{"compound": "Mg2Co2Ga3", "space_group": "C2/m", "system": "+1% biaxial strain in the (001) plane", "method": "PET-OMat-S (machine-learned potential)", "energy relative to the unstrained structure [meV per atom]": 1.019, "average in-plane normal stress (+ tensile, − compressive) [GPa]": 1.004}
{"compound": "AuCl3", "space_group": "P21/c", "system": "+0.5% biaxial strain in the (001) plane", "method": "r2SCAN+D3(BJ)", "energy relative to the unstrained structure [meV per atom]": -0.006, "average in-plane normal stress (+ tensile, − compressive) [GPa]": 0.095}
{"compound": "B-Ta2O5", "system": "(100) plane strained biaxially by +2%", "method": "DFT (PBEsol)", "energy relative to the unstrained structure [meV per atom]": 7.305, "average in-plane normal stress (+ tensile, − compressive) [GPa]": 5.079}
{"compound": "GaAl2P3", "space_group": "P3m1", "system": "+1.6% uniaxial strain along [0001], other dimensions held", "method": "DFT (PBEsol)", "energy relative to the unstrained structure [meV per atom]": 2.608, "uniaxial stress σ (positive in tension) [GPa]": 2.632}
{"compound": "stannite Cu2HgGeS4", "system": "(100) plane strained biaxially by +1%", "method": "r2SCAN+D3(BJ)-ATM+SOC", "energy relative to the unstrained structure [meV per atom]": 0.977, "average in-plane normal stress (+ tensile, − compressive) [GPa]": 0.800}
{"compound": "Li8SnGeO8", "space_group": "Amm2", "system": "+3% shear strain between [010] and [001]", "method": "PET-MAD-S 1.6 (machine-learned potential)", "energy relative to the unstrained structure [meV per atom]": 1.104, "shear stress τ [GPa]": 1.227}
{"compound": "C16H10ZnN4S4", "space_group": "C2", "system": "+2% biaxial strain in the (010) plane", "method": "MACE-MPA-0+D3(BJ) (machine-learned potential)", "energy relative to the unstrained structure [meV per atom]": 0.518, "average in-plane normal stress (+ tensile, − compressive) [GPa]": 0.298}
{"compound": "hcp Al", "space_group": "P63/mmc", "system": "-0.8% [0001] uniaxial strain", "method": "DFT (PBEsol)", "remark": "doubtful: the k-mesh, or the interpolation on it, may be too coarse", "energy relative to the unstrained structure [meV per atom]": 0.702, "uniaxial stress σ (positive in tension) [GPa]": -1.494}
{"compound": "B2S2O9", "space_group": "C2", "system": "(001) biaxial strain, ε∥ = +1.5%, ε⊥ = 0", "method": "SevenNet-0+D3(BJ) (machine-learned potential)", "energy relative to the unstrained structure [meV per atom]": 2.316, "average in-plane normal stress (+ tensile, − compressive) [GPa]": 2.202}
{"compound": "Zr3TaC2N2", "space_group": "R-3m", "system": "+1% biaxial strain in the (0001) plane", "method": "PET-OMat-S (machine-learned potential)", "energy relative to the unstrained structure [meV per atom]": 3.351, "average in-plane normal stress (+ tensile, − compressive) [GPa]": 4.400}
{"compound": "intermetallic Ni3AgCuGa3", "space_group": "Pmm2", "system": "(100) plane strained biaxially by +0.75%", "method": "PET-MAD-S 1.6 (machine-learned potential)", "energy relative to the unstrained structure [meV per atom]": 0.834, "average in-plane normal stress (+ tensile, − compressive) [GPa]": 1.340}
{"compound": "intermetallic FeCoNi2", "space_group": "Pmm2", "system": "shear strain of +2.25% between the [001] and [100] directions", "method": "EAM (force field)", "energy relative to the unstrained structure [meV per atom]": 1.955, "shear stress τ [GPa]": 2.490}
{"compound": "Ba3SrCu4O8", "space_group": "Cm", "system": "+2% biaxial strain in the (010) plane", "method": "MACE-MPA-0 (machine-learned potential)", "energy relative to the unstrained structure [meV per atom]": 6.369, "average in-plane normal stress (+ tensile, − compressive) [GPa]": 2.979}
{"compound": "CuMnO2", "space_group": "P-1", "system": "+2% biaxial strain in the (001) plane, other dimensions held", "method": "SevenNet-0 (machine-learned potential)", "energy relative to the unstrained structure [meV per atom]": 5.173, "average in-plane normal stress (+ tensile, − compressive) [GPa]": 3.217}
{"compound": "intermetallic V6RhGa", "space_group": "Pm-3", "system": "(110) plane strained biaxially by -0.75%", "method": "PET-OMAD-S (machine-learned potential)", "energy relative to the unstrained structure [meV per atom]": 1.324, "average in-plane normal stress (+ tensile, − compressive) [GPa]": -2.200}
{"compound": "CF-type CaAl2O4", "system": "(001) plane strained biaxially by -3%", "method": "rigid-ion Morse (force field)", "energy relative to the unstrained structure [meV per atom]": 21.29, "average in-plane normal stress (+ tensile, − compressive) [GPa]": -12.69}
{"compound": "intermetallic Au8In", "space_group": "I4/mmm", "system": "-2.25% axial strain along [110] at fixed cross-section", "method": "DFT (PBEsol)", "energy relative to the unstrained structure [meV per atom]": 5.346, "uniaxial stress σ (positive in tension) [GPa]": -4.323}
{"compound": "LaSO", "space_group": "Cmce", "system": "+3.6% shear strain between [100] and [001]", "method": "mBEEF", "energy relative to the unstrained structure [meV per atom]": 1.925, "shear stress τ [GPa]": 0.879}
{"compound": "barium zinc fluoride (Ba2ZnF6)", "space_group": "I4/mmm", "system": "(110) biaxial strain, ε∥ = -3%, ε⊥ = 0", "method": "DFT (PBEsol)", "energy relative to the unstrained structure [meV per atom]": 14.84, "average in-plane normal stress (+ tensile, − compressive) [GPa]": -4.992}
{"compound": "Sr2MgO2I2", "space_group": "C2/m", "system": "(001) plane strained biaxially by -1%", "method": "r2SCAN meta-GGA", "energy relative to the unstrained structure [meV per atom]": 1.574, "average in-plane normal stress (+ tensile, − compressive) [GPa]": -0.965}
{"compound": "magnesium lanthanum tantalum oxide (Mg2LaTaO6)", "space_group": "R-3", "system": "+3% axial strain along [11-20] at fixed cross-section", "method": "PET-MAD-S 1.6 (machine-learned potential)", "energy relative to the unstrained structure [meV per atom]": 9.680, "uniaxial stress σ (positive in tension) [GPa]": 7.893}
{"compound": "lanthanum yttrium lutetium oxide (La3YLu2O9)", "space_group": "P3m1", "system": "(10-10) plane strained biaxially by -1%", "method": "SevenNet-0 (machine-learned potential)", "energy relative to the unstrained structure [meV per atom]": 0.407, "average in-plane normal stress (+ tensile, − compressive) [GPa]": -0.482}
{"compound": "marcasite FeS2", "system": "+2.4% [010] uniaxial strain", "method": "PET-OMAD-S+D3(BJ) (machine-learned potential)", "energy relative to the unstrained structure [meV per atom]": 9.130, "uniaxial stress σ (positive in tension) [GPa]": 9.546}
{"compound": "gallium aluminum antimonide (Ga4AlSb5)", "space_group": "Cm", "system": "(11-20) biaxial strain, ε∥ = +1.6%, ε⊥ = 0", "method": "DFT-LDA", "energy relative to the unstrained structure [meV per atom]": 5.945, "average in-plane normal stress (+ tensile, − compressive) [GPa]": 2.028}
{"compound": "sodium tantalum fluoride (Na3TaF8)", "space_group": "C2/c", "system": "(100) plane strained biaxially by -2%", "method": "PET-OMat-S+D3(BJ) (machine-learned potential)", "energy relative to the unstrained structure [meV per atom]": 2.438, "average in-plane normal stress (+ tensile, − compressive) [GPa]": -1.636}
{"compound": "PbGeSeO6", "space_group": "P312", "system": "+1.5% [0001] uniaxial strain", "method": "MACE-MPA-0 (machine-learned potential)", "energy relative to the unstrained structure [meV per atom]": 0.999, "uniaxial stress σ (positive in tension) [GPa]": 1.612}
{"compound": "W5Mo7", "space_group": "P2/m", "system": "+2% biaxial strain in the (001) plane, other dimensions held", "method": "r2SCAN meta-GGA", "energy relative to the unstrained structure [meV per atom]": 24.78, "average in-plane normal stress (+ tensile, − compressive) [GPa]": 12.36}
{"compound": "Ca4Sb2S", "space_group": "I-42d", "system": "+1% biaxial strain in the (001) plane", "method": "r2SCAN meta-GGA", "energy relative to the unstrained structure [meV per atom]": 1.642, "average in-plane normal stress (+ tensile, − compressive) [GPa]": 0.961}
{"compound": "Fe2Si", "space_group": "P-3m1", "system": "+0.5% biaxial strain in the (0001) plane", "method": "DFT (PBEsol)", "energy relative to the unstrained structure [meV per atom]": 0.822, "average in-plane normal stress (+ tensile, − compressive) [GPa]": 2.710}
{"compound": "palladium boride (Pd2B)", "space_group": "Pnnm", "system": "(001) plane strained biaxially by +2.25%", "method": "SevenNet-l3i5 (machine-learned potential)", "energy relative to the unstrained structure [meV per atom]": 6.710, "average in-plane normal stress (+ tensile, − compressive) [GPa]": 3.617}
{"compound": "intermetallic Nb3MoRu2", "space_group": "P4/mmm", "system": "+1.5% axial strain along [001] at fixed cross-section", "method": "DFT (PBEsol)", "energy relative to the unstrained structure [meV per atom]": 3.647, "uniaxial stress σ (positive in tension) [GPa]": 5.628}
{"compound": "Zr3Co3Zn2Hg", "space_group": "Amm2", "system": "-3% biaxial strain in the (001) plane", "method": "r2SCAN meta-GGA", "remark": "doubtful", "energy relative to the unstrained structure [meV per atom]": 17.46, "average in-plane normal stress (+ tensile, − compressive) [GPa]": -5.768}